DFT results

| compound | case | functional | remark | result |
|---|---|---|---|---|
| isolated system of one neutral magnesium atom and one neutral tellurium atom | lowest-energy state found, with respect to the isolated atoms | scalar-relativistic Hartree-Fock | not checked against measurements | pair potential V(r) at r = 2 Å 1.895 eV; pair potential V(r) at r = 2.2 Å 0.391 eV; pair potential V(r) at r = 2.4 Å -0.554 eV |
| isolated system of one neutral phosphorus atom and one neutral rhenium atom | lowest-energy state found, with respect to the isolated atoms | scalar-relativistic ωB97M-V | not checked against measurements; lacks spin-orbit coupling, which matters here | pair potential V(r) at r = 1.5 Å 9.032 eV; pair potential V(r) at r = 1.6 Å 3.652 eV; pair potential V(r) at r = 1.8 Å -1.607 eV; pair potential V(r) at r = 2 Å -2.916 eV |
| isolated system of one neutral carbon atom and one neutral iron atom | lowest-energy state found, with respect to the isolated atoms | scalar-relativistic MP2 | not checked against measurements | pair potential V(r) at r = 0.35 Å 896.8 eV; pair potential V(r) at r = 0.4 Å 641.9 eV; pair potential V(r) at r = 0.45 Å 467.3 eV; pair potential V(r) at r = 0.5 Å 340.2 eV; pair potential V(r) at r = 0.6 Å 178.6 eV; pair potential V(r) at r = 0.7 Å 91.99 eV |
| isolated system of one neutral hydrogen atom and one neutral molybdenum atom | lowest-energy state found, with respect to the isolated atoms | scalar-relativistic MP2 | not checked against measurements | pair potential V(r) at r = 0.07 Å 5011.1 eV; pair potential V(r) at r = 0.1 Å 2934.2 eV; pair potential V(r) at r = 0.125 Å 2036.4 eV; pair potential V(r) at r = 0.15 Å 1478.0 eV; pair potential V(r) at r = 0.2 Å 861.1 eV; pair potential V(r) at r = 0.25 Å 557.2 eV |
| isolated system of one neutral iridium atom and one neutral thallium atom | lowest-energy state found, with respect to the isolated atoms | scalar-relativistic MP2 | not checked against measurements; lacks spin-orbit coupling, which matters here | pair potential V(r) at r = 1.2 Å 150.0 eV; pair potential V(r) at r = 1.3 Å 96.26 eV; pair potential V(r) at r = 1.4 Å 61.57 eV; pair potential V(r) at r = 1.5 Å 38.85 eV; pair potential V(r) at r = 1.6 Å 23.88 eV; pair potential V(r) at r = 2 Å 1.161 eV |
| an isolated pair of neutral Ga and Lu atoms | lowest electronic state found, relative to the separate atoms | scalar-relativistic Hartree-Fock | not checked against measurements | pair potential V(r) at r = 2.4 Å -0.302 eV |
| isolated system of one neutral carbon atom and one neutral zinc atom | lowest-energy state found, with respect to the isolated atoms | scalar-relativistic PBE0 | not checked against measurements | pair potential V(r) at r = 0.9 Å 43.14 eV; pair potential V(r) at r = 1 Å 27.31 eV; pair potential V(r) at r = 1.1 Å 16.99 eV; pair potential V(r) at r = 1.2 Å 10.18 eV; pair potential V(r) at r = 1.3 Å 5.712 eV; pair potential V(r) at r = 1.4 Å 2.819 eV |
| isolated system of one neutral calcium atom and one neutral antimony atom | lowest-energy state found, with respect to the isolated atoms | scalar-relativistic MP2 | not checked against measurements | pair potential V(r) at r = 2 Å 4.163 eV; pair potential V(r) at r = 2.2 Å 1.823 eV; pair potential V(r) at r = 2.4 Å 0.344 eV |